Task: estimate the r²SCAN result for an O atom (bonded to 1 In and 2 Ga; 3.18 Å from the defect) at an O vacancy (charge 0; the missing O was bonded to 2 Ga and 1 Zn; nearest metals Zn at 1.4 Å, Ga at 1.7 Å, Ga at 2.8 Å, Ga at 3.6 Å and In at 3.7 Å) in InGaZnO₄ in a low-density amorphous state at 5.24 g/cm³ (remark: such values missed their lab check; a learned potential made the glass).
Answer: ¹⁷O C_Q 4.73 MHz and electric-field-gradient (EFG) asymmetry η 0.56